rhombohedral PbSiCSn (R3m) by rev-vdW-DF2 → volume 20.6 Å³ per atom
BaPbSn2O6 (P4/mmm), +0.5% uniaxial strain along [100] by DFT-PBEsol → volume 13.9 Å³ per atom
hexagonal ordered Ta₀.₅Nb₀.₅Co₃ (P-6m2), -1.2% uniaxial strain along [0001] by DFT-PBEsol → density of states within about 0.2 eV of the Fermi level 0.944 states/eV per atom, energy relative to the unstrained cell 2.443 meV/atom, uniaxial stress, positive in tension -5.392 GPa
trigonal PtNi₃PbSi (P3m1) by TPSS → formation energy -0.14 eV per atom
cubic Ba₂TiSiO₆ (Fm-3m) by PW91 → volume 12.0 Å³ per atom
monoclinic Zn₂HfSnO₆ (P2₁/c) by DFT-PBEsol → electron effective mass 0.27 electron masses
tetragonal PFeO₃ (P4mm), at 5 GPa by DFT-PBEsol → volume 10.8 Å³ per atom
LiHgB2C2 (P-3m1) by PBE+D4 → volume 10.3 Å³ per atom